Computed values

r²SCAN gives ScSbO4 (P2/c) (temperature: 300) a lattice thermal conductivity along c at 300 K by the Boltzmann equation in r2SCAN of 18.03 W/(m K).
r²SCAN+D4 gives rhombohedral W2Mo2P3Te2 (R3m) a volume of 17.9 Å³/atom.
HSE06 with independent particles gives CrTiNbO6 (P312) (wavelength: 193) an absorption coefficient at 193 nm on HSE06's bands of 94.70 per μm, an electronic permittivity by independent particles on HSE06's bands of 5.61 and a Abbe number on HSE06's bands of 15.2.
r²SCANh, of the electrons alone, at long wavelengths predicts that orthorhombic GaTa3N6 (Cmc21) has a birefringence of 0.147 and a refractive index of 3.128.
r²SCAN predicts that hexagonal CrMoN4 (P-6m2) has a net moment of 0.00 μB/atom.
HSE06 predicts that monoclinic Si3F10 (C2) has a calculated band gap of 3.26 eV.
r²SCAN predicts that Li2BaCd4 (I4/mmm) has a shear modulus of 15 GPa and a Young's modulus of 40 GPa.
HSE06 gives orthorhombic Ga5AsN6 (Cmc21) (carriers: electrons) a limited density-of-states mass of the electrons in HSE06 of 0.63 mₑ.
r²SCAN predicts that the orthorhombic Ca2La3GeAs2N(0 1 1) surface (Cmcm) has a work function of 2.55 eV.
r²SCAN gives the cubic TaMo3(1 1 0) surface (Fm-3m) a work function of 4.56 eV.
r²SCAN gives trigonal LaSbSiO6 (P312) a density of 5.61 g/cm³, an energy above competing phases of 35 meV/atom and a cohesive energy of 5.82 eV/atom.
a learned potential, on a structure that the potential relaxed and DFT didn't gives orthorhombic KTi2SbO6 (Pma2) a volume by a learned potential, on a structure that it relaxed and DFT didn't of 12.48 Å³ per atom, a formation energy by a learned potential, on a structure that it relaxed and DFT didn't of -2.643 eV per atom and an energy above rivals by a learned potential, on a structure that it relaxed and DFT didn't of 45 meV per atom.
r²SCANh predicts that orthorhombic BaSrZr2SeS5 (Pmc21) has an energy of formation of -2.11 eV/atom.
r²SCAN gives trigonal CdGe2Te2Br2 (P-3m1) a volume of 30.5 Å³/atom.
HSE06 predicts that orthorhombic Li2AuAlSb2 (Pna21) has a calculated least direct gap of 0.74 eV and a density of 6.31 g/cm³.
r²SCAN predicts that a (2 1 1) slab of cubic Na3(CN2)(N3) (Pm-3m) (remark: may be polar) has a surface energy of 0.53 J/m2.